DFT results

A neutral Li-on-In antisite defect in LiPtIn2 in Fm-3m (32 atoms/cell) was studied in GGA-PBE, where its mean radial shift ⟨Δr⟩ of the defect's first neighbours (negative if inward) equals -0.029 Å and its greatest distance moved by any host atom equals 0.086 Å.

The (100) surface of TaVO5 in Pmn21 (7.5 Å film) was studied in revPBE, where its valence band maximum below the vacuum level equals 6.5 eV.

The (010) surface of InGa3AlAs5 in Cm (8.3 Å film) was studied in HSE06@PBE, where its theoretical band gap equals 1.7 eV.

Within r2SCAN meta-GGA, a neutral Hf-on-Ti antisite defect (site 2 of 2) in HfTi2VO8 in Pm (24 atoms/cell) is found to have a mean radial shift ⟨Δr⟩ of the defect's first neighbours (negative if inward) of 0.087 Å and a greatest distance moved by any host atom of 0.107 Å.

Within GGA-PBEsol, S incorporated on the N sublattice (next to 3 Hf and 3 Ti) in ordered Hf0.2Zr0.4Ti0.4N in R3m (6.67% S substitution) is found to have a density of states N(E) averaged over approximately E_F ± 0.4 eV of 0.369 states/eV per atom.

BiSb3I12 in R3 was studied in PBE+D3(BJ), where its mixing energy relative to BiI3 and SbI3 in the R-3 structure equals 0.363 meV atom⁻¹.

LiAgO in I4/mmm was studied in GGA-PBEsol (remark: doubtful: it includes the strain energy of another functional's geometry), where its formation energy from the elements equals -1.0 eV atom⁻¹.

LuSc3Os8 in P3m1 was studied in r2SCAN meta-GGA, where its volume equals 17 Å3/atom.